DFT results

When PdSe (B34, P42/m) is measured, the band gap is 0.2 eV (polycrystal, thermal gap, n-type). When palladium(II) selenide (P4₂/mmc) is calculated with HSE06, the calculated bandgap is 0.10 eV.
When Ge1 V12 Zn3 (Pmmm) is calculated with r2SCAN, the D(E_F) is 0.91 per eV per atom.
We ran r2SCAN on half-Heusler HfCoBi and found that its Pugh's ductility index (B/G) is 1.85, its longitudinal wave speed c_L is 4.28 km/s, its S-wave velocity V_S is 2.40 km/s, its Debye sound velocity v_D is 2.67 km/s, its Debye temperature T_D is 296 K and its minimum lattice thermal conductivity is 0.70 W/m-K.
When Cr2 Pt9 Sb1 (P4/mmm) is calculated with r2SCAN, the mean atomic volume is 15.4 A^3/atom.
When Bi3 Cl2 Li1 O4 (Amm2) is calculated with r2SCAN, the magnitude of e²qQ/h at the O site is 3.62 MHz and the frequency of the uppermost O NQR line is 1.08 MHz.
When Cl9 Cs3 Na1 Pu2 (P-3m1) is calculated with r2SCAN+U, the D(E_F) is 0.38 per eV per atom.
When Bi1 In1 S2 (P2) is calculated with r2SCAN+rVV10, the reflectivity at 450 nm is 31 %, the reflectivity at 550 nm is 34 %, the reflectivity at 633 nm is 38 % and the reflectivity at 650 nm is 38 %.
We ran r2SCAN+U on Co1 Cr1 O3 (R-3) and found that its shear modulus μ is 137 GPa, its Young's modulus E is 344 GPa, its lateral contraction ratio ν is 0.25, its calculated density is 5.79 g/cm^3, its K is 232 GPa and its universal elastic anisotropy (A_U) is 0.27.